Computed values

HSE06 on r2SCAN geometries predicts that AlP (F-43m) with Si on 1.56% of the Al sites (3.8×10²⁰ cm⁻³) (periodic array of neutral dopants, at the undoped r2SCAN lattice, no spin-orbit coupling) (remark: this method missed its lab check) has a calculated ΔEg (undoped host, same electron density, jellium background) of -0.024 eV, an electron optical effective mass (undoped host, same electron concentration, jellium background) of 0.371 mₑ and an unscreened plasma frequency of the undoped host with the same number of electrons in a jellium background of 1.19 eV.
r2SCAN (VASP) predicts that Ca_Cd at the (0001) I2 stacking fault in hexagonal cadmium(II) selenide [P6_3mc] (charge state 0) (remark: not checked against measurements) has an E_seg at the site nearest the fault plane, negative for binding of 0.035 eV, an E_seg at the most stable site near the fault, negative for binding of 0.016 eV and a change in the fault energy per 1% of sites (of the Cd sites, estimated for a dilute random solution) of 0.8 mJ/m².
RPBE-D3//r2SCAN+rVV10 gives Hf(NMe2)4 adsorbed on fluorinated rutile GeO2(110), with 5.6 terminal F and 5.6 bridging F per nm² (non-dissociative adsorption, θ = 0.93 nm⁻²) (remark: not checked against measurements; the gap nearly closes, so it's sensitive to the cell and method; a lower structure may have been missed; depends on the slab's thickness) an energy of adsorption, negative when adsorption is favorable of -1.82 eV.
PBEsol on HSE06 geometries predicts that N replacing O neighboring Sr replacing La (NO–SrLa) in hexagonal lanthanum sesquioxide (charge +3, spin 1/2, on the O site with 4 La at a mean 2.39 Å, about C1 symmetry, nucleus: N with 2 O at 1.35 Å, 1 Sr at 2.66 Å and 3 La at 2.68 to 3.29 Å, part of the defect and with the most spin) has an isotropic hyperfine parameter A_iso of ¹⁴N of 20.2 MHz, a dipolar hyperfine coupling T of ¹⁴N (A∥ = A_iso + 2T) of 30.5 MHz, a quadrupolar coupling constant CQ for nitrogen-14 of 4.68 MHz and a ∫(ρ↑ − ρ↓) dV over the atom's Voronoi cell of 0.520 electrons.
rev-vdW-DF2 predicts that the reaction 1/3 [CuCl]3(g) + 1/2 chd(g) → Cu(s) + 1/2 C6H6(g) + HCl(g) (chd: 1,3-cyclohexadiene) (remark: this method missed its lab check, putting depositions too far uphill) has an E_elec(products) − E_elec(reactants) of -0.33 eV, a reaction free energy ΔG(T = 200 °C, pi = 1 bar for each gas) of -0.76 eV, a reaction free energy ΔG(T = 300 °C, pi = 1 bar for each gas) of -0.83 eV and a reaction free energy ΔG(T = 400 °C, pi = 1 bar for each gas) of -0.90 eV.
r2SCAN + Landauer transport predicts that Si at the Σ13 (431)[-111] symmetric tilt grain boundary in bcc W (substituting for W, 3.91 solute atoms per nm²) (remark: this method missed its lab check on pure metals' clean boundaries; the solute changed the boundary's structure; the functionals differ widely on the added resistance; may not be converged) has a solute contribution to the specific grain boundary resistance of 0.040 fΩ m², a resistance–area product (RA) of 1.52 fΩ m², a mean electron reflectance of 55.6 % and an area-normalized Landauer conductance of 0.3656 ×10¹⁵ S/m².
DFT-HSE06 predicts that C replacing O (CO) in hafnium zirconate [Pc] (O position, neighbour shell 2 Hf + 2 Zr averaging 2.19 Å, spin moment 1 μB at q = +5, 0 μB at q = +4) (remark: it has rearranged away from the named sites; one charge is never the lowest (negative U); an unsure charge correction; a lower structure may be missing) has an ε(4+/5+) − Ev of 1.78 eV and an Ec − ε(4+/5+) of 3.84 eV.
DFT-HSE06 predicts that an O vacancy with 2 N in place of 2 O beside it near the interface of amorphous Al2O3 on β-Ga2O3(-201) (1.1 Å from interface 1 on the β-Ga2O3 side) (remark: one site in one model; the defect moves or rebonds away from this site; includes a wider rearrangement of the stack; a broken-symmetry spin state; this method missed its lab check) has an ε(+2/+1) − E_VBM(β-Ga2O3) of 1.96 eV.
RPBE gives C replacing S neighboring Mo replacing W (CS–MoW) in 2H-tungsten(IV) sulfide [P6_3/mmc] (2H polytype, at the measured lattice, charge 0, Cs symmetry, local vibrational mode: the highest of 5) a mode frequency (harmonic) of 653 cm⁻¹.
DFT-HSE06 gives vanadium replacing Si in β-carborundum (3C polytype, charge 0, spin 1/2, about D2d symmetry, nucleus: C with 3 Si at 1.87 to 1.88 Å and 1 V at 1.96 Å, 1.96 Å from the atom with the most spin, mean of 4 alike) a ¹³C isotropic hyperfine parameter a_iso of -19.2 MHz, a ¹³C anisotropic hyperfine parameter b (A∥ = a + 2b) of 0.86 MHz, a ∫(ρ↑ − ρ↓) dV over the atom's Voronoi cell of -0.017 electrons, a PAW-sphere s spin population of the atom of -0.003 electrons and a net p-electron spin within the atom's projector augmented-wave sphere of -0.020 electrons.
rev-vdW-DF2 gives Mo(100) with N at the transition state for inward diffusion (weakest-bound atom of a 5.0 atoms/nm² N adlayer (4 per supercell), between its preferred adsorption site and its preferred subsurface site in the top 2.15 Å, others still adsorbed) a maximum displacement of a substrate atom due to all N atoms in the supercell of 0.46 Å and a N-induced host strain energy (supercell total for all N atoms) of 2.41 eV.
DFT-HSE06 gives Ni replacing Al (NiAl) in tetragonal GaAlSb2 [P-4m2] (ordered alloy) (remark: this method missed its lab check) a maximum stable charge state of 0.00 e.
detailed balance with unit sticking on r2SCAN+rVV10//rev-vdW-DF2 predicts that adsorbed cyclo-CH2CH2CH2CH2CH2 on the (100) surface of iridium (remark: the same calculation in rev-vdW-DF2 missed its lab check on binding energies) has a log10 of the desorption rate constant in s⁻¹ at 200 °C of 6.9, a log10 of the desorption rate constant in s⁻¹ at 300 °C of 8.5 and a log10 of the desorption rate constant in s⁻¹ at 400 °C of 9.6.
DFT-r2SCAN predicts that Sb replacing Ta (SbTa) in trigonal tantalum heminitride [P-31m] (remark: not checked against measurements) has a defect formation energy of dissolved Sb, chemical potentials fixed by bulk Sb and bulk Ta of 4.59 eV.
r2SCAN+rVV10 gives the reaction SnH* + F* + SiH4(g) → SnH2* + SiH3F(g) at a top Sn atom (originally bonded to 6 F) on SnF4(001) (1.65 nm² cell) (remark: not checked against measurements; a state may be metastable) an energy of reaction for ligand uptake of -0.59 eV.
r2SCAN ΔSCF on r2SCAN+rVV10 geometries gives a Si atom (bonded to 3 Cl and Si) of intact adsorbed Si2Cl6 on bare GaN(10-10) (coverage 1.01 per nm²) (remark: its lab check passed, but had no case like this; partly dissociated, with a bond stretched by over 18%; at best metastable, as a reacted form is lower) a BE(Si 2p3/2) relative to E_vac of the surface prior to adsorption (single-line experimental calibration) of 107.73 eV.